Simulation summary

Task: estimate the r2SCAN+rVV10 result for BaSrTi2O6(100) (I4mm) [perovskite (110)] on CsS(011) (Immm).
Answer: work of separation 0.306 J/m², shortest distance across 2.97 Å and interface dipole 0.956 eV

Q: What does r2SCAN+rVV10 give for In(101) (I4/mmm) on ScAl3N4(010) (Cm) [wurtzite (11-20)]?
A: The shortest distance across is 2.25 Å and the interface dipole is 1.12 eV.

Task: estimate the r2SCAN+rVV10 result for SnS2(0001) (P-3m1) on InN(11-20) (P63mc), fit 3.
Answer: work of separation 0.363 J/m², shortest distance across 2.82 Å and interface dipole 0.0228 eV

Task: estimate the r2SCAN+rVV10 result for BaCl2(001) (Pnma) on SiO2(10-10) (P3221).
Answer: shortest distance across 2.07 Å

Q: What does r2SCAN+rVV10 with HSE06 band edges give for the In2O3(110) (Ia-3)/Y2O3(110) (Ia-3) heterointerface?
A: The valence offset (film less substrate) is 0.162 eV and the conduction offset (film less substrate) is -2.91 eV.

Task: estimate the r2SCAN+rVV10 result for Fm-3m PrH2(111) on R-3m GeSb2Te4(0001).
Answer: shortest distance across 3.00 Å and interface dipole -1.19 eV

Task: estimate the r2SCAN+rVV10 result for Pnma Cr3C(011) on Fm-3m Cu(100), fit 3.
Answer: work of separation 3.85 J/m², shortest distance across 2.33 Å and contact potential 0.269 eV

Task: estimate the HSE06 hybrid DFT result for Mg3WO6 (P21/c).
Answer: computed band gap 4.66 eV

Task: estimate the r2SCAN+rVV10 with HSE06 band edges result for I4/mmm Ba2ZrS4(001) on Pnma SrCaSn(100).
Answer: valence offset (film less substrate) -2.10 eV and conduction offset (film less substrate) -1.36 eV

Q: What does a dielectric-dependent hybrid + SOC give for the junction between β-Ga2O3 and β-AlInxGa1−xO3 (x = 0.5), strained to β-Ga2O3 (001) (remark: this method failed a lab check: barrier for holes)?
A: The hole barrier from the first layer into the second is -0.0650 eV.

Q: What does r2SCAN+rVV10 give for Pa-3 SrN2O6(100) on Fd-3m Ge(100)?
A: The work of separation is 0.507 J/m², the shortest distance across is 2.17 Å and the interface dipole is -0.202 eV.

Task: estimate the r2SCAN+rVV10 result for NiSb2(010) (Pnnm) on Al2Ge2O7(11-1) (C2/c) (remark: this method failed a lab check: work of separation).
Answer: work of separation 0.284 J/m²

Task: estimate the r2SCAN+rVV10 with HSE06 band edges result for R-3m Sr3V2O8(01-12) on Cmc21 BaZnF4(110).
Answer: valence offset (film less substrate) 1.50 eV and conduction offset (film less substrate) -0.438 eV

Q: What does r2SCAN+rVV10 give for R-3m LaSb5O12(10-14) on F-43m CdS(110)?
A: The work of separation is 0.798 J/m², the shortest distance across is 1.66 Å and the interface dipole is -0.572 eV.

Q: What does r2SCAN+rVV10 with HSE06 band edges give for Pa-3 PtAs2(110) on Fm-3m GeTe(110), fit 2?
A: The conduction offset (film less substrate) is -0.239 eV.

Task: estimate the r2SCAN+rVV10 result for TlI(010) (Cmcm) on CuInSe2(101) (I-42d).
Answer: work of separation 0.300 J/m², shortest distance across 2.66 Å and interface dipole -0.891 eV

Task: estimate the r2SCAN+rVV10 with HSE06 band edges result for Mg(OH)2 on BiClTe.
Answer: electron barrier from the lower sheet into the upper 3.44 eV

Q: What does r2SCAN+rVV10 give for the Ru(11-20)/ML MoSi2N4 contact?
A: The unrelaxed work of separation is 0.846 J/m², the spacing is 2.29 Å, the work function of the contact is 4.44 eV and the change of vacuum level on adding the sheet is -0.875 eV.

Task: estimate the r2SCAN+rVV10 result for HfSiS(001) (P4/nmm) on AlInN2(100) (Pmc21) [wurtzite (11-20)] (remark: this method failed a lab check: work of separation).
Answer: work of separation 0.489 J/m²

Q: What does r2SCAN+rVV10 give for Pm-3m VRh3(111) on R-3m Sr3P2O8(0001)?
A: The shortest distance across is 2.25 Å and the interface dipole is 3.95 eV.

Task: estimate the r2SCAN+rVV10 result for MgCN2(01-12) (R-3m) on SnO(001) (P4/nmm).
Answer: work of separation 0.254 J/m², shortest distance across 3.44 Å and interface dipole 0.0368 eV

Task: estimate the HSE06 + SOC result for the junction between InxGa1−xAs (x = 0.625) and InAs1−xPx (x = 0.8125), strained to InP (001).
Answer: electron barrier from the first layer into the second 0.287 eV, hole barrier from the first layer into the second 0.343 eV, computed first layer's gap 0.536 eV and computed second layer's gap 1.17 eV

Q: What does r2SCAN+rVV10 give for ZrB12(111) (Fm-3m) on Ti5Al2C3(0001) (R-3m)?
A: The work of separation is 8.05 J/m², the shortest distance across is 2.41 Å and the contact potential is 1.33 eV.

Task: estimate the HSE06 with r2SCAN's spin-orbit shift result for a bilayer with ZrSeS on top of HfNCl.
Answer: computed lower sheet's gap 3.37 eV and computed upper sheet's gap 1.38 eV